Simulation summary

VTiZrSi6 (Cm, no. 8) was studied in N12, where its calculated energy band gap equals 0.00 eV.

Within GGA-PBEsol, ScTiCu4SiAl (P4/mmm) is found to have a calculated energy band gap of 0.00 eV.